DFT results

A (010) slab of CoFe3 (t_film ≈ 8 Å, surface ∥ parent {110}_cubic, outermost Co → Mn) was studied in LDA, where its DOS near E_F (about ±0.2 eV) equals 1.120 states/eV per atom, its spin polarisation near the Fermi level equals -10.16 % and its maximum local spin moment equals 3.267 μ_B.
The (11-20) surface of WC-type NbN in P-6m2 (7.3 Å film) was studied in PBE, where its DOS near E_F (about ±0.2 eV) equals 0.546 states/eV per atom.
Within PBE, the orthorhombic NiTiSi (100) surface (6.2 Å thick) is found to have a DOS near E_F (about ±0.2 eV) of 0.826 states/eV per atom.
TiMo in Cmmm was studied in PBE, where its DOS near E_F (about ±0.2 eV) equals 1.218 states/eV per atom and its avg. Fermi velocity v_F equals 4.374 10⁵ m/s.
Within WC+SOC, the FeB-type PtY (100) surface (10.4 Å thick) is found to have a DOS near E_F (about ±0.2 eV) of 0.647 states/eV per atom.
The (101) surface of MnSi2 in I4/mcm (7.2 Å film) was studied in PW91 (remark: doubtful), where its DOS near E_F (about ±0.2 eV) equals 0.759 states/eV per atom.
The (110) surface of L10 NiFe in P4/mmm (3.5 Å film) was studied in LDA, where its DOS near E_F (about ±0.2 eV) equals 1.076 states/eV per atom, its spin polarisation near the Fermi level equals -58.66 % and its maximum local spin moment equals 2.904 μ_B.
the rhombohedral SnHf (11-20) surface in R-3m (9.6 Å thick) was studied in PBEsol, where its DOS near E_F (about ±0.2 eV) equals 0.778 states/eV per atom.
Within PBEsol, rutile-type CrO2 is found to have a DOS near E_F (about ±0.2 eV) of 0.258 states/eV per atom, a spin polarisation near the Fermi level of 100 % and a maximum local spin moment of 1.717 μ_B.
Within PBE+D3(BJ), the orthorhombic CdLa2Si (010) surface in Amm2 (9.1 Å thick) is found to have a DOS near E_F (about ±0.2 eV) of 1.195 states/eV per atom.
Within PBEsol, trigonal AlMoSi in P3_212 is found to have a DOS near E_F (about ±0.2 eV) of 0.514 states/eV per atom.
the rhombohedral ordered Sn0.5Ge0.5 (0001) surface in R-3m (21.2 Å slab, dangling bonds saturated with H) was studied in PBE+D3(BJ) (remark: doubtful), where its DOS near E_F (about ±0.2 eV) equals 0.022 states/eV per atom.
orthorhombic PbSi2Ge3 in Imm2 was studied in PBEsol, where its DOS near E_F (about ±0.2 eV) equals 0.067 states/eV per atom.
Within PBE, a two-dimensional crystal of rhombohedral NbSSe in R3m (layer count 3) is found to have a DOS near E_F (about ±0.2 eV) of 0.885 states/eV per atom.
Within PBE, ScNbSi4 in F222 is found to have a DOS near E_F (about ±0.2 eV) of 0.349 states/eV per atom.
Within PBEsol+D3(BJ), a (100) slab of BiIn (slab thickness of about 10 Å) is found to have a DOS near E_F (about ±0.2 eV) of 0.397 states/eV per atom.
Within rev-vdW-DF2, the orthorhombic Nb2TaN3 (010) surface in Amm2 (8.9 Å thick) is found to have a DOS near E_F (about ±0.2 eV) of 0.535 states/eV per atom.
Within PBEsol, the (110) surface of Zr2PtCu in P4/mmm (7.0 Å film) is found to have a DOS near E_F (about ±0.2 eV) of 1.223 states/eV per atom.
Within PBE, the monoclinic ordered Ga0.5Al0.5Sb (010) surface in Cm (8.4 Å thick) is found to have a DOS near E_F (about ±0.2 eV) of 0.352 states/eV per atom.
trigonal Ga2InP2Sb in P3m1 was studied in PBEsol, where its DOS near E_F (about ±0.2 eV) equals 0.158 states/eV per atom.
the orthorhombic TiZrHfN3 (010) surface in Imm2 (4.4 Å thick) was studied in r²SCAN (remark: doubtful), where its DOS near E_F (about ±0.2 eV) equals 0.459 states/eV per atom.
the orthorhombic MoP2 (100) surface in Cmc2_1 (9.4 Å thick) was studied in PBE, where its DOS near E_F (about ±0.2 eV) equals 0.578 states/eV per atom.
the monoclinic W2Ti (001) surface in C2/m (9.0 Å thick) was studied in PBE, where its DOS near E_F (about ±0.2 eV) equals 0.992 states/eV per atom.
Within r²SCAN, the trigonal TaMoW2N4 (11-20) surface in P3m1 (4.3 Å thick) is found to have a DOS near E_F (about ±0.2 eV) of 0.540 states/eV per atom.